First-principles data

Q: What does hybrid DFT (HSE06) give for S replacing O (S$_{\mathrm{O}}$) in α-alumina (q = +4, off-site relaxation to a geometry resembling S_i + neighboring vacancy)?
A: The sulfur–oxygen separation (2 closest O atoms neighbouring S or its initial position) is 1.60 angstrom, the longitudinal force constant between S and each of the 2 nearest O atoms neighboring it or its starting site is 24.5 eV/Å², the shortest S–Al distance among the neighbors of S and of its initial site is 2.18 angstrom, the k$_{stretch}$(S–Al) for the Al closest to S among those adjacent to it or to its initial site is 12.8 eV/Å², the 2nd shortest S–Al distance, counting neighbors of S and of its unrelaxed position is 2.38 angstrom and the spring constant for stretching between sulfur and the 2nd closest aluminum atom adjacent to it or to its initial position is 5.8 eV/Å².